formula & space group & theory & remark & energy of mixing from CdTe and ZnTe in the F-43m structure [meV/atom] \\
\hline
ZnCd3Te4 & P-43m & HSE06 & doubtful: it includes the strain energy of another functional's geometry & 6.494 \\